formula, system, method, remark, E_kin(reflected Ar) [eV], E_f/Ei of the scattered Ar [%], final polar angle of the scattered Ar atom relative to the surface normal [degrees], angle between the incoming and outgoing velocity vectors of the reflected argon [degrees]
F/Si(100) at a coverage of 13.5 atoms/nm² (starting from the clean p(2×2) buckled-dimer surface), "one impact of a neutral 25 eV Ar atom, incident along the normal, aimed at a point 0.1 Å from the highest atom, which is F, on a line that passes 0.10 Å from F 1.0 Å above the top and 1.01 Å from Si 0.2 Å below the top, slab at 0 K", r2SCAN molecular dynamics, "not checked against measurements; the slab is thin for this impact; one trajectory, not a mean", 0.84, 3.4, 11, 169